First-principles data

Ca2PtPd3Si4 (space group C222), Bi substituting for Si (site 3 of 3), 1 in 12 by SOGGA (remark: doubtful: it includes the strain energy of another functional's geometry) → ΔE_sub 1.33 eV
Mg2ZrO4 (space group C2/m), neutral Mg vacancy defect (VMg), 42-site supercell, all Δμ = 0 relative to the elemental phases by optB88-vdW (remark: doubtful: it includes the strain energy of another functional's geometry) → E_form 8.88 eV
delafossite copper indium oxide (space group R-3m), Ga-on-In substitution (GaIn), sublattice concentration 1/7 by r²SCAN → unit cell dimension a 3.257 Å, unit-cell parameter c 17.30 Å, ⟨d⟩ from the doped site to its 6 NNs 2.017 Å, atomic volume change ΔΩ/Ω0 -3.129 %
La2CoSi (space group R3m) by r²SCAN → heat of formation -0.44 eV atom⁻¹
scheelite-type sodium perrhenate by MACE-MPA-0 (machine-learned potential) → V/N 15.3 Å^3/atom
La2Co3Ir (space group R-3m) by r²SCAN → V/N 16.6 Å^3/atom
ZrAgAl (space group Cmcm) by WC → DOS within ~0.2 eV of EF 0.467 states/eV per atom
Cs2SrZn2S4(010) surface (space group C2/m), d_slab = 8.1 Å by HISS → calculated band-gap energy 2.90 eV
YAu3Ga2 (space group P-1), neutral Y-on-Au antisite (next to 3 Au, 5 Ga and 2 Y), 24-atom cell by GGA-PBEsol → DOS within ~0.4 eV of EF 0.402 states/eV per atom
CrB-type titanium monoboride(100) surface, d_slab = 4.9 Å by r²SCAN → work function φ 3.93 eV
BaPt4Si4(100) surface (space group I4/m), d_slab = 8.4 Å by GGA-PBEsol → work function φ 4.28 eV
lanthanum aluminate (LaAlO3) (space group C2/c), (001)-oriented surface, d_slab = 11.3 Å by HSE06 → VBM depth below vacuum 5.74 eV
Ca2H3Br (space group P-3m1) by PET-OMat-S (machine-learned potential) → bulk modulus K 42 GPa
Hf3TiSe5Te3 (space group P3m1) by HSE06+D3(BJ) → bulk modulus K 40 GPa
SiSbTe3 (space group R-3), sheet, 4L by optPBE-vdW → EA 4.42 eV
Ca2Mg6Y (space group P6/mmm), neutral antisite Ca on the Mg sublattice (CaMg), supercell of 27 atoms by OFR2 → DOS within ~0.4 eV of EF 0.845 states/eV per atom